## β1-NiZn (P4/mmm), (110) surface, 9.4 Å film
DFT-r2SCAN results
density of states within about 0.2 eV of the Fermi energy: 0.451 states/eV per atom

## PbGeSi6C6Sn2 (Pm), sheet, 2 layers
rVV10 results
density of states within about 0.2 eV of the Fermi energy: 0.174 states/eV per atom

## SrAl2Si2, (11-20) film, about 8 Å thick (on the ordered crystal's own axes), with Y for the outermost Sr
AM05 results
remark: doubtful
density of states within about 0.2 eV of the Fermi energy: 0.460 states/eV per atom

## zinc-blende InBi
RPBE results
remark: doubtful
density of states within about 0.2 eV of the Fermi energy: 0.101 states/eV per atom

## hexagonal TaPbSe2 (P-6m2, #187)
DFT-PBE results
density of states within about 0.2 eV of the Fermi energy: 0.407 states/eV per atom
mean Fermi speed: 5.256 10⁵ m/s

## L10 AuAg(101) (P4/mmm, #123), 7.2 Å film
PW91 results
density of states within about 0.2 eV of the Fermi energy: 0.331 states/eV per atom

## tetragonal CaCo2As2(100) (I4/mmm, #139), 8.0 Å film
DFT (LDA) results
density of states within about 0.2 eV of the Fermi energy: 0.673 states/eV per atom
maximum site-projected spin moment: 0.000 μB

## C49 HfSi2(001), 9.1 Å film
DFT-r2SCAN results
density of states within about 0.2 eV of the Fermi energy: 0.270 states/eV per atom

## B27 TiSi(100), 12.9 Å film
DFT-PBE results
density of states within about 0.2 eV of the Fermi energy: 0.533 states/eV per atom

## rhombohedral NbSi3C4 (R3m, #160)
DFT-PBEsol results
density of states within about 0.2 eV of the Fermi energy: 0.393 states/eV per atom

## fluorite-type PtAl2 (Fm-3m), (111) surface, 3.4 Å film
DFT-PBEsol results
density of states within about 0.2 eV of the Fermi energy: 0.548 states/eV per atom

## orthorhombic ZrGe(100) (Pnma, #62), 10.5 Å film
DFT (LDA) results
density of states within about 0.2 eV of the Fermi energy: 0.571 states/eV per atom